theta-Al₂Cu (1 0 0) (space group I4/mcm), film thickness 12.0 Å
functional: GGA-PBE
remark: doubtful: it includes the strain energy of another functional's geometry
surface energy per unit area: 1.34 J/m2

manganite (HMnO₂), N_O (3-fold site), 1/16 substitution
functional: DFT-LDA
remark: doubtful: it includes the strain energy of another functional's geometry
ΔE_sub: 2.62 eV

NbWTi₂O₈ (space group Pm), neutral V_Ti (site 1 of 2), calculated in a cell of 24 atoms
functional: DFT-LDA
density of states within about 0.4 eV of the Fermi energy: 0.168 states/eV per atom

collapsed tetragonal CaFe₂As₂ (space group I4/mmm)
functional: GGA-PBE
remark: doubtful: it includes the strain energy of another functional's geometry
formation energy: -0.49 eV atom⁻¹

ZrTi₂Ta₂N₅ (space group Immm)
functional: PET-OMat-S (machine-learned potential)
formation energy: -1.44 eV atom⁻¹

ZrN (10-10) (space group P6₃/mmc), film thickness 8.2 Å
functional: GGA-PBEsol
WF: 3.97 eV
expt.: ZrN (Fm-3m): work function = 3.9 eV

Nb6AlAu (space group Pm-3)
functional: SCAN
remark: doubtful
density of states within about 0.4 eV of the Fermi energy: 1.210 states/eV per atom

InAl₃PAs₃ (space group Cm)
functional: GGA-PBE
calculated largest energy gap near the Fermi level: 0.900 eV
calculated highest occupied to lowest unoccupied eigenvalue gap: 0.900 eV